Task: estimate the GGA-PBEsol result for the point defect Cd_Fe in magnesium ferrite (MgFe₂O₄) [P2/m, monoclinic] (1 in 8).
Answer: energy of substitution 1.88 eV

Task: estimate the r²SCAN+D3(BJ)-ATM result for the (100) surface of ZrSnO4 [I-4m2] (7.9 Å film).
Answer: ionization potential 7.20 eV

Task: estimate the mBEEF result for the point defect Cd_In in In2 Sn1 Te1 [I4̄2d, tetragonal] (1 in 16) (remark: doubtful: it includes the strain energy of another functional's geometry).
Answer: energy of substitution 0.45 eV

Task: estimate the r²SCAN+D4 result for the (010) surface of In3Al2P5 [Cm] (4.0 Å film).
Answer: ionization potential 5.88 eV